Calculated properties

formula & system & method & remark & result \\
\hline
BN & Au migration by the interstitial mechanism, zinc-blende, charge +1 & RPA+ on HSE06's orbitals & HSE06's own value at that k-point differs by 0.58 eV from that with the cell's usual sampling, so the defect's levels disperse or its state differs; this method missed its lab check & E$_{mig}$ for diffusion in three dimensions 3.54 eV \\
SiC & K migration by the interstitial mechanism, 3C, charge +1, unpaired electrons: 2 & r2SCAN & If the spin changes on the way, to 0 unpaired electrons, the barrier in r2SCAN could be as low as 1.42 eV; If the spin changes on the way, to 0 unpaired electrons, the barrier in HSE06 could be as low as 1.24 eV; this method missed its lab check & E$_{mig}$ for diffusion in three dimensions 1.58 eV \\
zinc-blende ZnSe & interstitial Mo diffusion, singly positive, unpaired electrons: 1 & r2SCAN & The search reached its limit of time before it had tried every likely hop, so a lower path is likelier than usual; If the spin changes on the way, to 3 unpaired electrons, the barrier in r2SCAN could be as low as 0.98 eV; If the spin changes on the way, to 5 unpaired electrons, the barrier in r2SCAN could be as low as 0.67 eV & barrier to long-range migration in three dimensions 1.48 eV \\
ordered zinc-blende In$_{0.5}$Ga$_{0.5}$As & interstitial Br diffusion, singly positive & RPA+ on HSE06's orbitals & The program warned of gap_may_close; not checked against measurements & activation energy for migration in the (0 0 1) plane 1.22 eV \\